Simulation summary

Y₅BS₄ (#87); r2SCAN; elastic constant (C16) 20.4 GPa
Nb₃VRu₄ (#123); r2SCAN; states at the Fermi level per eV per atom of its element (Nb 4d) 0.91; states at the Fermi level per eV per atom of its element (V 3d) 0.70; states at the Fermi level per eV per atom of its element (Ru 4d) 0.69
LaFe4Al8 (I4/mmm); r2SCAN; bulk modulus 107 GPa
YbHCl (P4/nmm); r2SCAN; mean Bader charge (Yb) 1.53 e; mean Bader charge (H) -0.71 e; mean Bader charge (Cl) -0.83 e
Ba5RhAu2 (Pbam); r2SCAN; resistivity times mean free path along worst axis 41.2 ×10⁻¹⁶ Ω m²
TiSnSe₂ (#166); r2SCAN; permittivity at 633 nm (ε1) -0.95; permittivity at 633 nm (ε2) 13
LaSc₂O₂N (#164); r2SCAN; permittivity at 633 nm (ε1) -7.3; permittivity at 633 nm (ε2) 4.4
Tl₂Ca₃Br₈ (#12); r²SCAN+rVV10; hole mass (at 14° from [10−1]) 1.4 m_e; hole mass (at 28° from [101]) 2.4 m_e; hole mass (along b) 3.9 m_e
VFeGaC (#164); r2SCAN; nearest neighbours (Fe–C) 1.95 Å; nearest neighbours (V–C) 2.01 Å; nearest neighbours (Fe–Ga) 2.60 Å
Sr6RhPd (Amm2); r²SCAN+rVV10; resistivity times mean free path along worst axis 46.8 ×10⁻¹⁶ Ω m²
Cs₂CuNbS₄ (#70); r²SCAN+rVV10; field gradient Vzz (S) 3.85 ×10²¹ V/m²; field gradient's asymmetry (S) 0.45; quadrupole coupling size (S) 6.46 MHz; highest NQR line (S) 3.34 MHz
CaLuCuSeS2 (Cmcm); r2SCAN; energy above hull 17 meV/atom; cohesive energy 4.92 eV/atom; density 5.51 g/cm³
CaAgAl₆ (#123); r2SCAN; electrons per atom (filled shells, Ag 4d) 9.6; band centre from the Fermi level (filled shells, Ag 4d) -6.65 eV; electrons per atom (filled shells, Al 3p) 2.4; band centre from the Fermi level (filled shells, Al 3p) -3.40 eV
ZrTiCS (#164); r2SCAN; plasma frequency 2.69 eV; rms Fermi velocity 4.78 ×10⁵ m/s; resistivity times mean free path 34.9 ×10⁻¹⁶ Ω m²; lowest plasma frequency 2.04 eV; highest plasma frequency 2.97 eV; resistivity times mean free path along best axis 29.1 ×10⁻¹⁶ Ω m²
TiSnF₆ (#13); HSE06; computed least direct gap 4.33 eV; computed band gap with spin-orbit coupling 4.32 eV; computed least direct gap with spin-orbit coupling 4.32 eV
LaCo3Ga2 (P6/mmm); r2SCAN; electrons per atom (filled shells, La 5d) 2.4; band centre from the Fermi level (filled shells, La 5d) -2.48 eV; electrons per atom (filled shells, La 4f) 0.2; band centre from the Fermi level (filled shells, La 4f) -1.58 eV; electrons per atom (filled shells, Co 3d) 7.8; band centre from the Fermi level (filled shells, Co 3d) -2.01 eV
PdBr₃F (#12); r2SCAN; nearest neighbours (Pd–F) 1.93 Å; nearest neighbours (Pd–Br) 2.44 Å
Ca₂HfPt₇As₃ (#119); r2SCAN; plasma frequency 2.82 eV; rms Fermi velocity 4.39 ×10⁵ m/s; resistivity times mean free path 28.9 ×10⁻¹⁶ Ω m²; lowest plasma frequency 2.36 eV; highest plasma frequency 3.02 eV; resistivity times mean free path along best axis 24.6 ×10⁻¹⁶ Ω m²
CsMg₂In₂Cl₇ (#155); r²SCAN+rVV10 shifted to the HSE06 gap; refractive index at 589 nm (across c) 1.75; refractive index at 589 nm (along c) 1.74
Cs₃BaCa₂Cl₉ (#164); r²SCAN+rVV10 shifted to the HSE06 gap; onset of direct absorption at 1 per μm 6.70 eV; computed onset above band gap 0.24 eV; onset of direct absorption at 10 per μm 7.19 eV; direct absorption at 589 nm 0.00 per μm; efficiency of an ideal solar cell 0.5 μm thick by direct absorption 0.0 %
Mg₃In₂Se₆ (#146); r²SCAN+rVV10; electron density of states mass 0.20 m_e; effective density of conduction states at 300 K 2.3e+18 per cm³; distance to the next conduction band 1.79 eV; hole mass 1.2 m_e; hole density of states mass 2.1 m_e; effective density of valence states at 300 K 7.4e+19 per cm³
ZnSiF₆·6H₂O (#148); r²SCAN+rVV10; electron density of states mass 0.53 m_e; effective density of conduction states at 300 K 9.8e+18 per cm³; distance to the next conduction band 3.74 eV; hole mass 9.8 m_e; hole density of states mass 19 m_e; effective density of valence states at 300 K 2e+21 per cm³
HfTiMnIn (#99); r2SCAN; absorption of a small sphere in water (400 to 700 nm) 13 μm²/μm³; absorption of a small sphere in water (700 to 1350 nm) 5.6 μm²/μm³
Cs₂KPuBr₅ (#36); r²SCAN+U; sizes of spin moments (with spin-orbit coupling, Pu) 5.42 μB; net spin moment (with spin-orbit coupling) 5.86 μB per formula unit